Rh$_3$Al in Pmmn, no. 59, on the lattice of Cu3Al / vdW-DF / density of states within about 0.2 eV of the Fermi level: 0.758 states/eV per atom
CaCu$_2$Se$_4$ in I4$_1$/a, no. 88, at 1 GPa / MACE-MPA-0 (machine-learned potential) / volume: 22.9 Å³ per atom
SrB2PbO6 in R-3, -1.5% biaxial strain in the (0001) plane / GGA-PBEsol / volume: 12.4 Å³ per atom
MgIn$_2$SnN$_4$ in I$\bar{4}$2m, no. 121, on the lattice of MgIn2GeN4 / r²SCAN / mean distance to the nearest neighbour: 2.048 Å / mean distance from the Sn site to its 4 nearest neighbours: 2.035 Å
TaPd$_6$Bi in P4/mmm, no. 123 / SevenNet-0 (machine-learned potential) (remark: without LO-TO splitting) / highest zone-center phonon: 176 cm⁻¹
PbGeS$_2$O$_8$ in R$\bar{3}$m, no. 166 / GGA-PBEsol / volume: 12.3 Å³ per atom
Cr$_7$Si in Pm$\bar{3}$, no. 200 / RPA@r2SCAN / formation energy: -0.07 eV per atom
NpB2C in R-3m / HSE / calculated band gap: 0.00 eV